## am-InGaZnO4, In atom (bonded to 6 O; to 5 O without the defect; 2.84 Å from the defect) at interstitial H (charge -1; as a hydroxyl; nearest metals Ga at 2.4 Å, Ga at 2.5 Å, Ga at 2.7 Å, In at 2.8 Å and Ga at 2.9 Å)
LAK on r2SCAN geometries results
remark: such values missed their lab check, which had only other elements; a learned potential made the glass; it may ionize in a larger cell; metals trap two of the electrons, and in HSE06 such forms are almost never as stable as charge +1
¹¹⁵In C_Q: -199 MHz